Calculated properties

With r2SCAN+rVV10, we obtain for the reaction MoH(C5H5)2* + H2 → MoH2(C5H5)2* + H* (with that H on an atom that held the fragment) on amorphous SiO2 with 4.1 OH per nm², carrying the product of O-H* + MoCp2H2 → O-MoH(C5H5)2* + H2 (1.45 nm² cell) (remark: not checked against measurements; an approximate top, which may be no true saddle; one patch of a glass that a learned potential made; the precursor's own reaction is doubtful; the slab has a lower form) an Ea from the adsorbed state of 1.22 eV and an apparent barrier (transition state vs. separated reactants) of 1.08 eV. With optB88-vdW//r2SCAN+rVV10, we obtain for the reaction N-H* + Ru(EtCp)(NC4H4) → N-Ru(NC4H4)* + EtCpH (Ru(EtCp)(NC4H4) = (ethylcyclopentadienyl)(pyrrolyl)ruthenium) on a-Si3N4 with an areal density of 4.3 per nm² for NH2 and 4.3 per nm² for NH (simulation cell cross-section 1.16 nm²) (remark: r2SCAN+rVV10 missed its lab check on barriers; its edge-sharing tetrahedra may be unusually reactive; one patch of a glass that a learned potential made; the slab has a lower form) an Ea from the adsorbed state of 1.87 eV and an apparent barrier (transition state vs. separated reactants) of 0.74 eV.